An O atom (bonded to 1 In and 3 Ga; 3.56 Å from the defect) at interstitial H (charge -1; as a hydroxyl; nearest metals Zn at 2.4 Å, In at 2.5 Å, In at 2.5 Å, In at 2.6 Å and Ga at 2.9 Å) in a-InGaZnO4 at a low density of 5.53 g/cm³ was studied in DFT (r2SCAN) (remark: not checked against measurements; a learned potential made the glass; it may ionize in a larger cell; metals trap two of the electrons, and in HSE06 such forms are almost never as stable as charge +1; without the cell's charged background, about 0.2 eV higher per unit of positive charge; with the core hole its sign may differ), where its initial-state contribution to the O 1s binding energy shift from the average over O atoms in the defect-free film equals 0.17 eV and its ΔE_B(O 1s, initial state) with respect to the same site in the defect-free cell equals -0.23 eV.
Within DFT (r2SCAN), an O atom (bonded to 4 In; 2.95 Å from the defect) at interstitial H (charge +1; as a hydroxyl; nearest metals In at 2.6 Å, In at 2.7 Å, In at 2.9 Å, In at 3.0 Å and In at 3.2 Å) in a-In-Zn-O (cation ratio In:Zn = 5:1) (remark: not checked against measurements; a learned potential made the glass; without the cell's charged background, about 0.2 eV higher per unit of positive charge; with the core hole its sign may differ) is found to have an initial-state contribution to the O 1s binding energy shift from the average over O atoms in the defect-free film of -0.04 eV and a ΔE_B(O 1s, initial state) with respect to the same site in the defect-free cell of 0.14 eV.
Within DFT (r2SCAN), an O atom (bonded to 2 In, 1 Ga and 1 Zn; to 1 In, 1 Ga and 1 Zn without the defect; 2.69 Å from the defect) at an O vacancy (charge +2; the missing O was bonded to 2 In, 1 Ga and 1 Zn; nearest metals In at 2.2 Å, Ga at 2.3 Å, In at 2.3 Å, Zn at 2.9 Å and Zn at 3.4 Å) in In-Ga-Zn oxide (amorphous, 2:1:3 metal atomic ratio) (remark: not checked against measurements; a learned potential made the glass; includes a lasting rearrangement of the glass; without the cell's charged background, about 0.2 eV higher per unit of positive charge; with the core hole its sign may differ) is found to have an initial-state contribution to the O 1s binding energy shift from the average over O atoms in the defect-free film of 0.51 eV and a ΔE_B(O 1s, initial state) with respect to the same site in the defect-free cell of 0.35 eV.
Within DFT (r2SCAN), an O atom (bonded to 3 In and 1 Zn; 3.93 Å from the defect) at interstitial H (charge +1; as a hydroxyl; nearest metals In at 2.4 Å, In at 2.6 Å, In at 2.7 Å, Zn at 2.7 Å and In at 3.1 Å) in In-Ga-Zn oxide (amorphous, 4:1:1 metal atomic ratio) (remark: not checked against measurements; a learned potential made the glass; without the cell's charged background, about 0.2 eV higher per unit of positive charge; with the core hole its sign may differ) is found to have an initial-state contribution to the O 1s binding energy shift from the average over O atoms in the defect-free film of -0.07 eV and a ΔE_B(O 1s, initial state) with respect to the same site in the defect-free cell of 0.21 eV.
An O atom (bonded to 1 Ga and 3 Zn; 3.86 Å from the defect) at an O vacancy (charge +2; the missing O was bonded to 2 In, 1 Ga and 1 Zn; nearest metals Zn at 2.0 Å, In at 2.2 Å, Ga at 2.3 Å, In at 2.6 Å and Zn at 3.1 Å) in amorphous In-Ga-Zn oxide (In:Ga:Zn = 4:2:3) was studied in DFT (r2SCAN) (remark: not checked against measurements; a learned potential made the glass; without the cell's charged background, about 0.2 eV higher per unit of positive charge; with the core hole its sign may differ), where its initial-state contribution to the O 1s binding energy shift from the average over O atoms in the defect-free film equals -0.16 eV and its ΔE_B(O 1s, initial state) with respect to the same site in the defect-free cell equals 0.08 eV.
An O atom (bonded to 2 In, 1 Ga and 1 Zn; 3.24 Å from the defect) at an O vacancy holding one H (charge -1; as H on metal; the missing O was bonded to 3 In and 1 Ga; nearest metals Ga at 2.0 Å, In at 2.3 Å, In at 2.3 Å, In at 2.8 Å and Zn at 3.5 Å) in In-Ga-Zn oxide (amorphous, 3:2:1 metal atomic ratio) was studied in DFT (r2SCAN) (remark: not checked against measurements; a learned potential made the glass; it may ionize in a larger cell; metals trap two of the electrons, and in HSE06 such forms are almost never as stable as charge +1; includes a lasting rearrangement of the glass; without the cell's charged background, about 0.2 eV higher per unit of positive charge; with the core hole its sign may differ), where its initial-state contribution to the O 1s binding energy shift from the average over O atoms in the defect-free film equals 0.00 eV and its ΔE_B(O 1s, initial state) with respect to the same site in the defect-free cell equals -0.16 eV.
An O atom (neighbours Ga at 1.96 Å (which has 4 O), Zn at 2.01 Å (4 O), Zn at 2.09 Å (4 O), In at 2.14 Å (5 O)) in In-Ga-Zn oxide (amorphous, 2:2:1 metal atomic ratio) (defect-free, quenched sample 5) was studied in DFT (r2SCAN) (remark: not checked against measurements; a learned potential made the glass), where its initial-state contribution to the O 1s binding energy shift from the average over O atoms in the defect-free film equals 0.83 eV.
An O atom (bonded to 3 Ga; 2.74 Å from the defect) at an O vacancy holding one H (charge -1; as H on metal; the missing O was bonded to 1 In and 3 Ga; nearest metals Ga at 1.8 Å, Ga at 2.2 Å, In at 2.2 Å, Ga at 2.4 Å and Ga at 3.0 Å) in In-Ga-Zn oxide (amorphous, 1:3:2 metal atomic ratio) was studied in DFT (r2SCAN) (remark: not checked against measurements; a learned potential made the glass; metals trap two of the electrons, and in HSE06 such forms are almost never as stable as charge +1; includes a lasting rearrangement of the glass; without the cell's charged background, about 0.2 eV higher per unit of positive charge; with the core hole its sign may differ), where its initial-state contribution to the O 1s binding energy shift from the average over O atoms in the defect-free film equals 0.53 eV and its ΔE_B(O 1s, initial state) with respect to the same site in the defect-free cell equals -0.27 eV.
An O atom (bonded to 2 In and 1 Ga; 3.55 Å from the defect) at an O vacancy (charge 0; the missing O was bonded to 3 In; nearest metals In at 1.8 Å, In at 2.2 Å, In at 2.3 Å, In at 2.8 Å and Ga at 3.8 Å) in a-In-Ga-O (cation ratio In:Ga = 3:1) was studied in DFT (r2SCAN) (remark: not checked against measurements; a learned potential made the glass; with the core hole its sign may differ), where its initial-state contribution to the O 1s binding energy shift from the average over O atoms in the defect-free film equals 0.17 eV and its ΔE_B(O 1s, initial state) with respect to the same site in the defect-free cell equals 0.09 eV.
An O atom (bonded to 4 Zn; 2.89 Å from the defect) at interstitial H (charge -1; as a hydroxyl; nearest metals Zn at 2.3 Å, Zn at 2.5 Å, Zn at 2.6 Å, In at 2.7 Å and Zn at 3.0 Å) in a-In-Zn-O (cation ratio In:Zn = 1:3) was studied in DFT (r2SCAN) (remark: not checked against measurements; a learned potential made the glass; it may ionize in a larger cell; metals trap two of the electrons, and in HSE06 such forms are almost never as stable as charge +1; without the cell's charged background, about 0.2 eV higher per unit of positive charge; with the core hole its sign may differ), where its initial-state contribution to the O 1s binding energy shift from the average over O atoms in the defect-free film equals -0.08 eV and its ΔE_B(O 1s, initial state) with respect to the same site in the defect-free cell equals -0.15 eV.
Within DFT (r2SCAN), an O atom (bonded to 2 In and 1 Zn; 3.18 Å from the defect) at interstitial H (charge -1; as a hydroxyl; nearest metals Zn at 2.6 Å, In at 2.8 Å, In at 2.9 Å, In at 3.1 Å and In at 3.1 Å) in In-Ga-Zn oxide (amorphous, 5:1:3 metal atomic ratio) (remark: not checked against measurements; a learned potential made the glass; metals trap two of the electrons, and in HSE06 such forms are almost never as stable as charge +1; includes a lasting rearrangement of the glass; without the cell's charged background, about 0.2 eV higher per unit of positive charge; with the core hole its sign may differ) is found to have an initial-state contribution to the O 1s binding energy shift from the average over O atoms in the defect-free film of -0.59 eV and a ΔE_B(O 1s, initial state) with respect to the same site in the defect-free cell of -0.03 eV.
An O atom (bonded to 3 Ga; 3.38 Å from the defect) at interstitial H (charge +1; as a hydroxyl; nearest metals Ga at 2.4 Å, Zn at 2.4 Å, Ga at 2.6 Å, Ga at 3.1 Å and Ga at 3.2 Å) in a-Ga-Zn-O (cation ratio Ga:Zn = 5:1) was studied in DFT (r2SCAN) (remark: not checked against measurements; a learned potential made the glass; without the cell's charged background, about 0.2 eV higher per unit of positive charge; with the core hole its sign may differ), where its initial-state contribution to the O 1s binding energy shift from the average over O atoms in the defect-free film equals -0.12 eV and its ΔE_B(O 1s, initial state) with respect to the same site in the defect-free cell equals 0.14 eV.